First-principles data

PBEsol run on Sn4Hg2SeS2Te3 [Pm] finished: calculated bandgap = 0.3 eV
HSE03 run on Mn2Fe4CoNi5 [Pmm2] finished: calculated bandgap = 0.0 eV
HSEsol run on La3Pd6Zn2Al [P-3m1], (10-10) surface, 14.7 Å film finished: calculated bandgap = 0.0 eV
HSE06 run on pyrite-type PbO2 [Pa-3], (110) surface, 3.8 Å film finished: calculated bandgap = 1.9 eV [observed: bulk PbO2 (β, P42/mnm): optical gap 1.7 eV]
HSE12+SOC run on ScZr2In3(1 0 0) surface [Cmmm], 6.6 Å film finished: calculated bandgap = 0.0 eV
GW (G0W0 from r2SCAN) run on InGa2YSc2N6 [Amm2] finished: calculated bandgap = 0.8 eV
TM run on NaIn2I3(0 0 1) surface [Immm], 21.5 Å film finished: calculated bandgap = 1.6 eV
OFR2 run on TiNbAl6 [P4/mmm] finished: calculated bandgap = 0.0 eV
HSE06 run on Pb2Sn2SeTe3(10-10) surface [R-3m], 6.4 Å film finished: calculated bandgap = 0.4 eV
r²SCAN run on Li2NiO3(0 1 0) surface [C2/m], 8.4 Å film finished: calculated bandgap = 0.2 eV
optB88-vdW run on RhPt2Sn4 [C2/m] finished: calculated bandgap = 0.0 eV
PBEsol run on Fe2Co2Pd(1 1 0) surface [I4/mmm], 7.9 Å film finished: calculated bandgap = 0.0 eV